DFT results

Formula; Symmetry; Theory; Remark; Energy of the lowest-lying plasmon mode for the most conducting or the mean polarization [eV]
rutile NbO2; -; r2SCAN, for the best-conducting or the mean polarisation; -; 2.94
Ba2Pd; P-3m1, no. 164; r2SCAN, for the best-conducting or the mean polarisation; above a zero of ε1 at 1.53 eV that is too damped to count; 5.80
Ho3AsSeS; Imm2, no. 44; r2SCAN+rVV10, for the best-conducting or the mean polarisation; -; 2.07
Sr2Nd4Y2Bi4O6Te; I4/mmm; r2SCAN, for the best-conducting or the mean polarisation; -; 2.10
LiAgCuAlSe4; I-4, no. 82; r2SCAN+rVV10, for the best-conducting or the mean polarisation; -; 2.06
Sr4LaIr; I4/m, no. 87; r2SCAN, for the best-conducting or the mean polarisation; above a zero of ε1 at 0.50 eV that is too damped to count; 9.22
Ho2PdGe6; Amm2, no. 38; r2SCAN, for the best-conducting or the mean polarisation; -; 15.76
Sm11Rh4Hg9; Cmmm; r2SCAN, for the best-conducting or the mean polarisation; -; 12.71